Computed values

compound & symmetry & case & functional & avg. transverse strain ε$_{T}$ [%] \\
\hline
Zr$_{6}$CrSb$_{2}$ & P$\bar{6}$2m, #189 & -0.5% uniaxial strain along [1-100] & r2SCAN meta-GGA & 0.219 \\